Sr₅In₆ (space group P6̄m2) / r²SCAN / interband ε2 (0.5 eV) 78 / interband ε2 (0.75 eV) 40 / interband ε2 (1 eV) 28 / interband ε2 (1.25 eV) 30 / interband ε2 (1.5 eV) 23 / interband ε2 (2 eV) 16